Formula; Method; Remark; Result
amorphous Hf–Zr–O (21.3 at.% Hf, 12 at.% Zr and 66.7 at.% O); r2SCAN+rVV10; "a learned potential made the glass; this method failed its lab check; its conductivities tend to be low"; 600 K thermal conductivity by the Allen-Feldman (AF) method 1.05 W/(m K)
amorphous Nb–Ge–Zr–O (21.4 at.% Nb, 4.2 at.% Ge, 4.2 at.% Zr and 70.2 at.% O); r2SCAN+rVV10; "a learned potential made the glass; this method failed its lab check; its conductivities tend to be low"; 600 K thermal conductivity by the Allen-Feldman (AF) method 0.894 W/(m K)
amorphous Si–B–O (30.5 at.% Si, 3.4 at.% B and 66.1 at.% O); r2SCAN+rVV10; "a learned potential made the glass; this method failed its lab check; its conductivities tend to be low"; "100 K thermal conductivity by the Allen-Feldman (AF) method 0.429 W/(m K); 150 K thermal conductivity by the Allen-Feldman (AF) method 0.596 W/(m K); 200 K thermal conductivity by the Allen-Feldman (AF) method 0.714 W/(m K); 250 K thermal conductivity by the Allen-Feldman (AF) method 0.801 W/(m K); 400 K thermal conductivity by the Allen-Feldman (AF) method 0.957 W/(m K); 500 K thermal conductivity by the Allen-Feldman (AF) method 1.01 W/(m K)"
an amorphous solid of 50.4% CaO, 27.3% Al2O3, 9.2% BaO, 2.2% Y2O3, 4.8% B2O3, 6.2% MgO by moles; r2SCAN+rVV10; "a learned potential made the glass; this method failed its lab check; its conductivities tend to be low"; "100 K thermal conductivity by the Allen-Feldman (AF) method 0.459 W/(m K); 150 K thermal conductivity by the Allen-Feldman (AF) method 0.642 W/(m K); 200 K thermal conductivity by the Allen-Feldman (AF) method 0.762 W/(m K); 250 K thermal conductivity by the Allen-Feldman (AF) method 0.841 W/(m K); 400 K thermal conductivity by the Allen-Feldman (AF) method 0.963 W/(m K); 500 K thermal conductivity by the Allen-Feldman (AF) method 1.00 W/(m K)"
amorphous Al39Hf37Mg24 oxide; r2SCAN+rVV10; "a learned potential made the glass; this method failed its lab check; its conductivities tend to be low"; 600 K thermal conductivity by the Allen-Feldman (AF) method 1.18 W/(m K)
amorphous Ta–Hf–La–O (22 at.% Ta, 5.7 at.% Hf, 2.4 at.% La and 69.9 at.% O); r2SCAN+rVV10; "a learned potential made the glass; this method failed its lab check; its conductivities tend to be low"; 600 K thermal conductivity by the Allen-Feldman (AF) method 0.782 W/(m K)
amorphous Hf89Ba11 oxide; r2SCAN+rVV10; "a learned potential made the glass; this method failed its lab check; its conductivities tend to be low"; 600 K thermal conductivity by the Allen-Feldman (AF) method 0.870 W/(m K)
amorphous Si–Zr–O–N (38.2 at.% Si, 3.3 at.% Zr, 9.4 at.% O and 49.1 at.% N); r2SCAN+rVV10; "a learned potential made the glass; this method failed its lab check; its conductivities tend to be low"; "100 K thermal conductivity by the Allen-Feldman (AF) method 0.445 W/(m K); 150 K thermal conductivity by the Allen-Feldman (AF) method 0.722 W/(m K); 200 K thermal conductivity by the Allen-Feldman (AF) method 0.939 W/(m K); 250 K thermal conductivity by the Allen-Feldman (AF) method 1.10 W/(m K); 400 K thermal conductivity by the Allen-Feldman (AF) method 1.40 W/(m K); 500 K thermal conductivity by the Allen-Feldman (AF) method 1.50 W/(m K)"
amorphous Si64Sr29Al7 oxide; r2SCAN+rVV10; "a learned potential made the glass; this method failed its lab check; its conductivities tend to be low"; "100 K thermal conductivity by the Allen-Feldman (AF) method 0.388 W/(m K); 150 K thermal conductivity by the Allen-Feldman (AF) method 0.512 W/(m K); 200 K thermal conductivity by the Allen-Feldman (AF) method 0.597 W/(m K); 250 K thermal conductivity by the Allen-Feldman (AF) method 0.659 W/(m K); 400 K thermal conductivity by the Allen-Feldman (AF) method 0.770 W/(m K); 500 K thermal conductivity by the Allen-Feldman (AF) method 0.811 W/(m K)"
amorphous Al–Zr–O–N (32.3 at.% Al, 10.2 at.% Zr, 34.5 at.% O and 23 at.% N); r2SCAN+rVV10; "a learned potential made the glass; this method failed its lab check; its conductivities tend to be low"; "100 K thermal conductivity by the Allen-Feldman (AF) method 0.464 W/(m K); 150 K thermal conductivity by the Allen-Feldman (AF) method 0.721 W/(m K); 200 K thermal conductivity by the Allen-Feldman (AF) method 0.919 W/(m K); 250 K thermal conductivity by the Allen-Feldman (AF) method 1.07 W/(m K); 400 K thermal conductivity by the Allen-Feldman (AF) method 1.31 W/(m K); 500 K thermal conductivity by the Allen-Feldman (AF) method 1.39 W/(m K)"
amorphous Zr–Y–O (21.4 at.% Zr, 14.3 at.% Y and 64.3 at.% O); r2SCAN+rVV10; "a learned potential made the glass; this method failed its lab check; its conductivities tend to be low"; "100 K thermal conductivity by the Allen-Feldman (AF) method 0.495 W/(m K); 150 K thermal conductivity by the Allen-Feldman (AF) method 0.694 W/(m K); 200 K thermal conductivity by the Allen-Feldman (AF) method 0.832 W/(m K); 250 K thermal conductivity by the Allen-Feldman (AF) method 0.926 W/(m K); 400 K thermal conductivity by the Allen-Feldman (AF) method 1.07 W/(m K); 500 K thermal conductivity by the Allen-Feldman (AF) method 1.11 W/(m K)"
amorphous As35Sb31Se34; r2SCAN+rVV10; "a learned potential made the glass; this method failed its lab check; its conductivities tend to be low"; "100 K thermal conductivity by the Allen-Feldman (AF) method 0.143 W/(m K); 150 K thermal conductivity by the Allen-Feldman (AF) method 0.151 W/(m K); 200 K thermal conductivity by the Allen-Feldman (AF) method 0.154 W/(m K); 250 K thermal conductivity by the Allen-Feldman (AF) method 0.156 W/(m K); 400 K thermal conductivity by the Allen-Feldman (AF) method 0.157 W/(m K); 500 K thermal conductivity by the Allen-Feldman (AF) method 0.158 W/(m K)"